At the mBEEF level, tetragonal Li2MgPbS4 (I-4, no. 82) (remark: doubtful: it includes the strain energy of another functional's geometry) shows an E_f of -1.1 eV per atom. At the DFT-LDA level, cubic NaAu3MnTe4 (P-43m, no. 215) (remark: doubtful: it includes the strain energy of another functional's geometry) shows an E_f of 0.0 eV per atom. According to DFT (r2SCAN), Sr2CaRhS6 (P21/c) has an E_f of -1.5 eV per atom. According to DFT (PBEsol), monoclinic AlTa2W5 (Pm, no. 6) has an E_f of 0.0 eV per atom. At the DFT (PBEsol) level, monoclinic MgGeTl2In2O8 (Cm, no. 8) shows an E_f of -1.4 eV per atom. At the DFT (PBEsol) level, monoclinic CdPbHg6Se8 (Pm, no. 6) shows an E_f of -0.2 eV per atom. At the PET-OMAD-S (machine-learned potential) level, cubic InSbTe2 (Fd-3m, no. 227) shows an E_f of -0.2 eV per atom. According to DFT (PBEsol), tetragonal dicalcium stannate (I4/mmm, no. 139) has an E_f of -2.4 eV per atom. According to BEEF-vdW, monoclinic MoCo2NiSi5 (Cm, no. 8) (remark: doubtful: it includes the strain energy of another functional's geometry) has an E_f of -0.3 eV per atom. According to DFT (PBEsol), hexagonal CeV2 (P6/mmm, no. 191) has an E_f of 0.6 eV per atom. According to hybrid DFT (HSE06), CeZnCd (P63/mmc) (remark: doubtful: it includes the strain energy of another functional's geometry) has an E_f of -0.3 eV per atom. At the MS-B86bl level, HgCdTeSe (P4/mmm) (remark: doubtful: it includes the strain energy of another functional's geometry) shows an E_f of -0.2 eV per atom. According to DFT (r2SCAN), monoclinic Al7P2N3Sb2 (Cm, no. 8) has an E_f of -0.6 eV per atom. According to SCAN, hexagonal SrPd3Cu2 (P6/mmm, no. 191) has an E_f of -0.4 eV per atom. According to rev-vdW-DF2, orthorhombic V2RhPt (Cmmm, no. 65) has an E_f of -0.5 eV per atom. According to DFT (PBEsol), tetragonal Y2BiN2 (I4/mmm, no. 139) has an E_f of -0.9 eV per atom.